formula, symmetry, theory, cell length a [Å], D_calc [g/cm3], mean nearest-neighbour distance [Å]
Ba2IrZnSe6, Fm-3m, r²SCAN, 10.10, 6.479, 2.717